C54 TiSi2(001) under a thin melt-quenched TaN layer (layer of 45 atoms per nm², mean of 2 samples, 157 Å² surface cell, with a the shortest axis and c the longest) was studied in DFT (r2SCAN) (remark: a learned potential made the layer; the bare face reconstructs in this cell), where its mean Si-N bond length between added atoms and substrate equals 1.79 Å, its mean Si-Ta bond length between added atoms and substrate equals 2.71 Å, its mean Ti-N bond length between added atoms and substrate equals 2.19 Å and its mean Ti-Ta bond length between added atoms and substrate equals 3.07 Å.